DFT results

InGaZnO₄ (amorphous, quench rate = 3 K/ps), O atom (bonded to 2 In and 1 Zn; 2.37 Å from the defect) at an O vacancy holding one H (charge +1; as H on metal; the missing O was bonded to 2 In, 1 Ga and 1 Zn; nearest metals Ga at 1.6 Å, Zn at 2.0 Å, In at 2.2 Å, In at 2.6 Å and Zn at 3.3 Å) | HSE06 on r²SCAN geometries (remark: such values missed their lab check; a learned potential made the glass) | nuclear quadrupole coupling constant C_Q of ¹⁷O 6.76 MHz